First-principles data

[rev-vdW-DF2] low-cristobalite SiO2(101) (single-silanol coverage: 4.9 nm⁻²), band of the O-H stretch of OH bonded to Hf (the 2nd highest in wavenumber of 3 such; one mode per cell) at the reacting site before the step Hf-O-H* + SiH(NMe2)3 → Hf-O-SiH(NMe2)2* + HNMe2 (earlier: HfCl4 binds at O-H and loses Cl as HCl, then H2O replaces the grafted group's Cl with OH, releasing HCl (three times)), 1.6 nm² cell (remark: not checked against measurements): IR intensity per cell with the field normal to the surface = 0.6 km/mol
[DFT (PBEsol)] clean (111) surface of iridium, band of the antisymmetric deformation of CH3 bonded to Al and Ir (the lower in wavenumber of 2 such; one mode per cell) at the reacting site before the step Cl* + AlMe2* → AlMe2Cl (earlier: AlMe2Cl monomer dissociates at its bond to Cl), 1.0 nm² cell (remark: not checked against measurements): IR intensity per cell with the field normal to the surface = 0.0 km/mol
[DFT (PBEsol)] β-Si3N4(0001) with 6.0 NH2 and 6.0 NH per nm², band of the antisymmetric N-H stretch of weakly hydrogen-bonded NH2 bonded to Hf and Si (the higher in wavenumber of 2 such; one mode per cell) at the reacting site after the step N-HfCl2(NH2)* + NH3 → N-HfCl(NH2)2* + HCl (earlier: HfCl4 binds at N-H and loses Cl as HCl, then NH3 replaces the grafted group's Cl with NH2, releasing HCl), 1.5 nm² cell (remark: not checked against measurements; the product may have lower forms): IR intensity per cell with the field normal to the surface = 10 km/mol
[r2SCAN+rVV10] hydroxyl-terminated α-Al2O3(0001) (15.3 μ-OH/nm²), band of the bend of OH bonded to two Al (mixed with the symmetric Mo-O stretch of O bonded to two Al and Mo; the 3rd highest in wavenumber of 3 such; 2 modes per cell) at the reacting site after the step O-H* + (O)2MoF4* → (O)3MoF3* + HF (earlier: MoF6 binds at O-H and loses F as HF, then the grafted group loses F as HF to another O-H), 1.4 nm² cell (remark: not checked against measurements; the product may have lower forms): IR intensity per cell with the field normal to the surface = 49 km/mol